First-principles data

SnTiCu2O6 (R3, #146) by MACE-MPA-0 (machine-learned potential) => elastic tensor component C11 221.3 GPa, elastic tensor component C12 166.0 GPa, elastic tensor component C13 96.57 GPa, elastic tensor component C33 207.7 GPa, elastic tensor component C44 -13.31 GPa
Ga2In3PAs4 (R3m, #160) by GFN1-xTB (tight binding) => elastic tensor component C44 10.15 GPa, Poisson's ratio (Hill) 0.370, empirically estimated Vickers hardness 2.567 GPa, speed of sound (longitudinal, polycrystalline) 3.927 km/s, speed of sound (shear waves, polycrystal) 1.785 km/s, Debye temperature from elastic constants 204.0 K
SnAgCoMn (F-43m, #216), +1.6% uniaxial strain along [111] by DFT-LDA => net magnetic moment μ 0.97 μB per atom
La5Si3 (I4/mcm) by DFT-LDA => N(E) within ~0.4 eV of E_F 0.910 states/eV per atom
Eu2Mn2Zn3Sb (Cmcm) by PBE+U => maximum local spin moment 6.760 Bohr magnetons
CoNi3B2 (Fmm2), +2% uniaxial strain along [001], other dimensions held by DFT (PBEsol) => N(E) within ~0.2 eV of E_F 0.755 states/eV per atom, spin polarization ratio near the Fermi energy -15.52 %, maximum local spin moment 0.558 Bohr magnetons, E_strain 4.960 meV atom⁻¹, uniaxial stress (tension positive) 9.077 GPa
PbSiC2 (P3m1, #156) by r2SCAN+rVV10 => calculated minimum direct energy gap 0.876 eV
Al8Mn4Lu (I4/mmm, #139), at 4 GPa by DFT (PBEsol) => cell parameter a 8.595 Å, lattice constant c 4.833 Å, ρ_calc 5.679 g cm⁻³, average nearest-neighbor distance 2.528 Å
Ni2Pd (Immm, #71), -0.75% uniaxial strain along [001] by MACE-MPA-0 (machine-learned potential) => E_strain 0.337 meV atom⁻¹, uniaxial stress (tension positive) -1.184 GPa
CrIn6O12 (R-3, #148) by SCAN => calculated minimum direct energy gap 1.121 eV
PdAuAgIn (R-3m) by MACE-MPA-0 (machine-learned potential) (remark: without LO-TO splitting) => ω_max(Γ) 144 cm^-1
SiPCl (P1, #1), +1.6% uniaxial strain along [001] by PBE+D3(BJ) (remark: doubtful: it relaxed to a cell whose proportions differ from the given one's by over 8%) => electron band mass 0.85 m_0
Nb2PbBaO6 (P4/mmm, #123), at 10 GPa by DFT (PBEsol) => V/N 12.7 Å³/atom
Sn6Cu2Ag3Co (P-3m1, #164) by r2SCAN+rVV10 => calculated electronic band gap 0.00 eV
Ni5Co4Fe2Mn (Pmm2, #25), +1.6% biaxial strain in the (001) plane by DFT (PBE) => cell parameter a 3.591 Å, lattice parameter b 3.610 Å, lattice constant c 10.46 Å, ρ_calc 8.522 g cm⁻³, average nearest-neighbor distance 2.491 Å, minimum first-shell distance around Ni 2.483 Å
Sc4InN5 (R-3m) by DFT (PBE) => calculated minimum direct energy gap 1.407 eV